{"formula": "MoH(CO)3(a) → Mo(CO)3(a) + H(a) on the Mo(110) facet", "xc": "harmonic transition-state theory on r2SCAN+rVV10//rev-vdW-DF2", "remark": "the same calculation in rev-vdW-DF2 missed its lab check on barriers", "base-10 logarithm of the forward reaction rate constant in s⁻¹ at 200 °C": 10.3, "base-10 logarithm of the forward reaction rate constant in s⁻¹ at 300 °C": 10.9, "base-10 logarithm of the forward reaction rate constant in s⁻¹ at 400 °C": 11.2, "log10 of the backward rate constant in site⁻¹ s⁻¹ at 300 °C and unit coverages": 6.3}
{"formula": "the reaction CHCHC* → CHC* + CH* on Ru(10-11)", "xc": "harmonic transition-state theory on optB88-vdW//rev-vdW-DF2", "remark": "the same calculation in rev-vdW-DF2 missed its lab check on barriers", "base-10 logarithm of the forward reaction rate constant in s⁻¹ at 200 °C": 7.3, "base-10 logarithm of the forward reaction rate constant in s⁻¹ at 300 °C": 8.3, "base-10 logarithm of the forward reaction rate constant in s⁻¹ at 400 °C": 9.0, "log10 of the backward rate constant in site⁻¹ s⁻¹ at 300 °C and unit coverages": 2.0}